DFT results

Crystal & Method & Remark & Valence offset (film less substrate) [eV] & Conduction offset (film less substrate) [eV] \\
\hline
Na$_3$AgO$_2$(112) (Ibam)/ZnO(10$\bar{1}$0) (P6$_3$mc) heterojunction & r2SCAN+rVV10 with HSE06 band edges & - & 1.83 & 1.60 \\
Cu$_2$CdSnTe$_4$(101) (I$\bar{4}$2m)/SnO$_2$(110) (P4$_2$/mnm) heterojunction & r2SCAN+rVV10 with HSE06 band edges & - & 2.89 & 0.548 \\
Co$_3$O$_4$(100) (Fd$\bar{3}$m)/BaTiO$_3$(100) (P4mm) heterojunction & r2SCAN+rVV10 with HSE06 band edges & - & -0.365 & -0.448 \\
Fm-3m BaO(100) on Fm-3m K2Pt(111) & r2SCAN+rVV10 with HSE06 band edges & - & -0.472 & 0.929 \\
P63mc CdBr2(0001) [4H polytype] on F-43m AlP(111)A & r2SCAN+rVV10 with HSE06 band edges & - & -3.13 & -1.51 \\
Bi$_2$Te$_3$(0001) (R$\bar{3}$m)/MoS$_2$(0001) (P6$_3$/mmc) heterojunction & r2SCAN+rVV10 with HSE06 band edges & - & 0.351 & -0.833 \\
P42/mnm MgF2(100) on P4/nmm BaHI(001) & r2SCAN+rVV10 with HSE06 band edges & - & -5.56 & 0.582 \\
PbSe(111) (Fm$\bar{3}$m)/Mg$_4$Nb$_2$O$_9$(0001) (P$\bar{3}$c1) heterojunction & r2SCAN+rVV10 with HSE06 band edges & - & 3.64 & -1.30 \\
I4/mmm Dy2O2Te(103) on F-43m InP(110) & r2SCAN+rVV10 with HSE06 band edges & 4f levels left out & 0.190 & 0.475 \\
ZrO$_2$(101) (P4$_2$/nmc)/ZrGeO$_4$(112) (I4$_1$/a) heterojunction, fit 2 & r2SCAN+rVV10 with HSE06 band edges & - & -0.153 & -0.283 \\
I4/mmm Ca4P2O(110) on C2/c GdNbO4(22-1), fit 2 & r2SCAN+rVV10 with HSE06 band edges & 4f levels left out & 4.06 & 0.912 \\
CaS(100) (Fm$\bar{3}$m)/Pr$_2$O$_2$S(0001) (P$\bar{3}$m1) heterojunction, fit 2 & r2SCAN+rVV10 with HSE06 band edges & 4f levels left out & 0.284 & -0.196 \\